Compound; Symmetry; System; Functional; Remark; Result
Ca2GaGeAs; P21/m, no. 11; (0 1 0) surface plane, 8.3 Å film; DFT-HSE06; -; ionization potential 3.9 eV
Zr2PtPdGa2; P-6m2, no. 187; (11-20) surface plane, 6.7 Å film; MACE-MPA-0 (machine-learned potential); -; specific surface energy 1.6 J/m2
In3Ti2SnO6; C2/m, no. 12; -; DFT-PBEsol; -; bulk modulus 127 GPa
MnNi2; I41/amd, no. 141; -; DFT-r2SCAN; -; ΔEf -0.2 eV/atom
BaSrSeTe; R3m; (11-20) surface, 9.3 Å film; DFT-r2SCAN; -; specific surface energy 0.6 J/m2
BaIr2As2; I4/mmm, no. 139; (1 0 0) surface plane, 8.1 Å film; DFT-HSE06; -; computed Eg 0.0 eV
LaTi2B2; Fmmm, no. 69; -; BLYP; -; density of states N(E) averaged over approximately EF ± 0.4 eV 0.777 states/eV per atom
RuIr4; R-3m, no. 166; -; PET-OMAD-S (machine-learned potential); -; volume per atom 14 A^3/atom
Cs4AgBr3; Cmmm; -; AM05; -; computed Eg 2.2 eV
InGaGe2Te6; P312, no. 149; -; DFT (LDA); -; "density of states N(E) averaged over approximately EF ± 0.4 eV 0.269 states/eV per atom; energy of mixing ΔE_mix (reference states: InGeTe3 and GaGeTe3, both in space group P-31m) 0.830 meV per atom; modulus of rigidity (Hill average) 15.41 GPa; Young's modulus (Voigt–Reuss–Hill average) 39.29 GPa; highest phonon frequency at q = 0 for the cell used in the calculation 278.4 1/cm; ν (Hill average) 0.275"
CaAlSi; I41md, no. 109; -; rVV10; doubtful: it includes the strain energy of another functional's geometry; ΔEf -0.4 eV/atom
InGa4N2As3; R3m; (11-20) surface, 5.6 Å film; HSEsol; doubtful: the cell's symmetry or starting geometry may have kept it from a lower structure; ionization potential 5.4 eV